Crystal  Symmetry  Method  Result
BaSr2CaCu  P4/mmm  r²SCAN  ε2 at 3 eV excluding the intraband (Drude) term 4.4; ε2 at 5 eV excluding the intraband (Drude) term 1.9
Na2BaBiH  P4/mmm, No. 123  r2SCAN+rVV10  average volume per atom 27 Å³/atom